Calculations on the (010) face of ordered W₀.₅Mo₀.₅Si₂ (Cmmm) (11.7 Å film) with DFT-LDA yield an average nearest-neighbour interatomic distance of 2.530 angstrom, a film thickness measured between the outermost atomic centers of 10.16 angstrom and a smallest interatomic separation of 2.486 angstrom.

With GGA-PBE, we obtain for the (001) face of BaNi₂As₂ (C2/m) (11.8 Å film) an average nearest-neighbour interatomic distance of 2.517 angstrom, a film thickness measured between the outermost atomic centers of 10.79 angstrom and a smallest interatomic separation of 2.281 angstrom.

Calculations on the (101̄0) face of Hf₂ZrC₃ (P3̄m1) (11.4 Å film) with GGA-PBE yield an average nearest-neighbour interatomic distance of 2.223 angstrom, a film thickness measured between the outermost atomic centers of 10.07 angstrom and a smallest interatomic separation of 2.130 angstrom.

With GGA-PBEsol, we obtain for the (110) surface of CrTaO4 (I41md) (4.7 Å film) an average nearest-neighbour interatomic distance of 1.869 angstrom, a film thickness measured between the outermost atomic centers of 4.265 angstrom and a smallest interatomic separation of 1.857 angstrom.

With GGA-PBE, we obtain for the (100) face of In₆Al (C2/m) (17.5 Å film) an average nearest-neighbour interatomic distance of 3.152 angstrom, a film thickness measured between the outermost atomic centers of 15.69 angstrom and a smallest interatomic separation of 3.028 angstrom.

Calculations on a sheet of 1T-HfSe2 (P-3m1) (4 layers) with PBE+D3(BJ) yield an average nearest-neighbour interatomic distance of 2.671 angstrom, an out-of-plane distance between the outermost atoms of 21.43 angstrom and a mean interlayer spacing ⟨d⟩ of 6.085 angstrom.

Calculations on the (010) face of GeSiN₂O (Cc) (11.3 Å film) with GGA-PBEsol yield an average nearest-neighbour interatomic distance of 1.689 angstrom, a film thickness measured between the outermost atomic centers of 9.988 angstrom and a smallest interatomic separation of 1.620 angstrom.

With GGA-PBEsol, we obtain for the (112̄0) face of Nb₂C (P3̄m1) (6.2 Å film) an average nearest-neighbour interatomic distance of 2.098 angstrom, a film thickness measured between the outermost atomic centers of 4.521 angstrom and a smallest interatomic separation of 2.062 angstrom.

With GGA-PBE, we obtain for the (0001) face of hcp Ag (14.4 Å film) an average nearest-neighbour interatomic distance of 2.922 angstrom, a film thickness measured between the outermost atomic centers of 11.90 angstrom and a smallest interatomic separation of 2.921 angstrom.

With GGA-PBEsol, we obtain for the (11-20) surface of CdPbSSe (R3m) (8.1 Å film) an average nearest-neighbour interatomic distance of 2.602 angstrom, a film thickness measured between the outermost atomic centers of 6.930 angstrom and a smallest interatomic separation of 2.520 angstrom.

With r2SCAN meta-GGA, we obtain for the (112̄0) face of GaInO₃ (R3c) (10.5 Å film) an average nearest-neighbour interatomic distance of 1.940 angstrom, a film thickness measured between the outermost atomic centers of 9.695 angstrom and a smallest interatomic separation of 1.835 angstrom.

Calculations on the (0001) face of corundum-type Ti₂O₃ (9.3 Å film) with GGA-PBE yield an average nearest-neighbour interatomic distance of 1.946 angstrom, a film thickness measured between the outermost atomic centers of 8.002 angstrom and a smallest interatomic separation of 1.833 angstrom.

Calculations on the (001) face of B1 ScN (9.0 Å film) with GGA-PBE yield an average nearest-neighbour interatomic distance of 2.191 angstrom, a film thickness measured between the outermost atomic centers of 6.665 angstrom and a smallest interatomic separation of 2.180 angstrom.

With GGA-PBE, we obtain for the (010) face of ordered W₀.₅Mo₀.₅ (Cmmm) (9.0 Å film) an average nearest-neighbour interatomic distance of 2.679 angstrom, a film thickness measured between the outermost atomic centers of 6.579 angstrom and a smallest interatomic separation of 2.675 angstrom.

With GGA-PBE, we obtain for the (010) face of PtPd₂Ni₃Si₃ (Amm2) (21.3 Å film) an average nearest-neighbour interatomic distance of 2.364 angstrom, a film thickness measured between the outermost atomic centers of 19.90 angstrom and a smallest interatomic separation of 2.300 angstrom.

Calculations on a freestanding sheet of ordered In₀.₅Ga₀.₅Se (R3m) (1 layer) with PBE+D3(BJ) yield an average nearest-neighbour interatomic distance of 2.574 angstrom, an out-of-plane distance between the outermost atoms of 5.134 angstrom and a lattice parameter a of 3.891 angstrom.